With HSE06 on r2SCAN geometries, we obtain for an O atom (bonded to 1 In and 2 Ga; 2.75 Å from the defect) at an O vacancy (charge 0; the missing O was bonded to 2 In and 1 Zn; nearest metals Zn at 1.7 Å, In at 1.8 Å, In at 2.3 Å, Ga at 3.2 Å and Ga at 3.2 Å) in amorphous InGaZnO4 (cooled at 270 K/ps) (remark: such values missed their lab check; a learned potential made the glass; the sign means little, as η is near 1) a ¹⁷O QCC (C_Q) of 4.79 MHz.